Simulation summary

r²SCAN predicts that KCa2LaF8 (No. 139) has an a-axis lattice thermal conductivity at 300 K (r2SCAN, phonon BTE) of 3.04 W/(m·K), a lattice thermal conductivity along the b axis at 300 K (BTE, r2SCAN) of 3.04 W/(m·K), a lattice thermal conductivity κL in the c direction at 300 K from the phonon BTE with the r2SCAN functional of 2.90 W/(m·K), a phonon mean free path at which the normalized cumulative κL reaches 0.5 (BTE with r2SCAN, T = 300 K) of 17.9 nm, a direction-averaged phonon thermal conductivity of the isotopically pure crystal at 300 K from the Boltzmann transport equation with r2SCAN of 2.99 W/(m·K) and a four-phonon contribution to the total scattering rate of heat-carrying phonons at 300 K (BTE, r2SCAN) of 9.4 %.

r²SCAN gives a (101) slab of CuZn2InSe4 (No. 121) a surface energy per unit area of 0.5 J m-2.

r²SCAN gives Li2BaSiTe4 (I-42m) a net magnetic moment μ of 0.0 μB/atom.

r²SCAN predicts that a (101) slab of YMn2Pd9 (No. 123) has a surface energy per unit area of 1.7 J m-2.

HSE gives Ag2PbGeS4 (No. 40) a calculated lowest direct bandgap of 2.34 eV. Experiment gives it a band gap of 1.68 eV (orthorhombic).

r²SCANh gives Bi3AlO6 (Cmc21) an optical permittivity ε_opt of 5.01, a lowest Γ-point optical vibrational wavenumber of -102 cm^-1 and a highest zone-centre phonon wavenumber with the longitudinal-optical (LO) correction of 817 cm^-1.

DD-r²SCANH predicts that Li(C2H3N)(BF4) (No. 14) has a difference between the lowest direct and fundamental band gaps (E_dir − Eg) in DD-r2SCANH of 0.02 eV.

r²SCAN gives the (111) surface of Cd4Al6O12Te (I-43m) (remark: may be polar) a surface energy per unit area of 1.4 J m-2.